Simulation summary

We ran DFT-PBEsol on Ni2Ge3O8 (C2/m) and found that its elastic-constant Debye temperature T_D is 548.1 K. We ran DFT-PBEsol on RbBa2O6At (R-3, no. 148) and found that its elastic-constant Debye temperature T_D is 197.1 K. When CdCu2ZnO4 (P-42m, no. 111) is calculated with MACE-MPA-0 (machine-learned potential), the elastic-constant Debye temperature T_D is 308.4 K. When KRhTe2 (P-3m1) is calculated with DFT-PBEsol, the elastic-constant Debye temperature T_D is 225.7 K. We ran DFT-PBEsol on Na2InScS4 (P-3m1, no. 164) and found that its elastic-constant Debye temperature T_D is 349.2 K. We ran hybrid DFT (HSE06) on La2Rh (P-3m1, no. 164) and found that its elastic-constant Debye temperature T_D is 137.6 K. We ran DFT-PBEsol on Sc6InBi2S3 (C2/m, no. 12) and found that its elastic-constant Debye temperature T_D is 268.6 K. We ran DFT-PBEsol on TiIr2Cu (I4/mmm, no. 139) and found that its elastic-constant Debye temperature T_D is 367.0 K. We ran DFT-PBEsol on Ti5NbC2N4 (Amm2, no. 38) and found that its elastic-constant Debye temperature T_D is 621.1 K. We ran DFT (LDA) on K2TaBiO6 (Fm-3m, no. 225) and found that its elastic-constant Debye temperature T_D is 541.3 K. We ran DFT-PBEsol on CsBeP (P4/nmm, no. 129) and found that its elastic-constant Debye temperature T_D is 189.2 K. We ran DFT-PBEsol on AlSnO3 (P-31m, no. 162) and found that its elastic-constant Debye temperature T_D is 437.4 K.